Calculated properties

Compound; Symmetry; System; Method; Remark; Surface energy per unit area [J/m2]
tetragonal Ca2Pd3; No. 127; (100)-oriented surface, 14.0 Å film; OFR2; doubtful: it includes the strain energy of another functional's geometry; 0.97
hexagonal Mg3ZnAl3Ge2; No. 189; (10-10)-oriented surface, 5.8 Å film; DFT (PBEsol); -; 0.95
orthorhombic Mg2Cd3STe4; No. 44; (100)-oriented surface, 9.0 Å film; DFT (r2SCAN); -; 0.31
hexagonal TaPd3; No. 194; (0001)-oriented surface, 11.5 Å film; DFT (PBEsol); -; 1.96
HgSnBi2; R-3m; (11-20) surface, 4.4 Å film; DFT (r2SCAN); -; 0.24
monoclinic CoTi2Se4; No. 12; (110)-oriented surface, 10.0 Å film; SevenNet-0 (machine-learned potential); -; 0.44
CsRhSe2; P-3m1; (11-20) surface, 9.7 Å film; SevenNet-0 (machine-learned potential); -; 0.15
orthorhombic Ba2PdO3; No. 71; (001)-oriented surface, 19.8 Å film; DFT-LDA; doubtful: it includes the strain energy of another functional's geometry; 0.63
rhombohedral Ca2NBr; No. 166; (11-20)-oriented surface, 7.3 Å film; MACE-MPA-0 (machine-learned potential); -; 0.75
monoclinic NiCu2Sn4; No. 12; (010)-oriented surface, 6.2 Å film; HSE12; doubtful: it includes the strain energy of another functional's geometry; 0.96
monoclinic Pb3SnSSe3; No. 8; (010)-oriented surface, 4.2 Å film; DFT (PBEsol); -; 0.26
tetragonal Zn5S4Se; No. 119; (100)-oriented surface, 3.8 Å film; DFT (PBEsol); -; 0.40